First-principles data

InGaZnO4 (amorphous, quench rate = 270 K/ps), 96 O atoms, sample 1, generated by quenching, no defect introduced; HSE06 on r2SCAN geometries (remark: such values missed their lab check; a learned potential made the glass); site-averaged absolute value of C_Q for ¹⁷O (all O sites): 3.92 MHz; average absolute nuclear quadrupole coupling constant (C_Q) of ¹⁷O for the 53 sites with 3-fold metal coordination: 5.05 MHz; average absolute nuclear quadrupole coupling constant (C_Q) of ¹⁷O for the 43 sites with 4-fold metal coordination: 2.51 MHz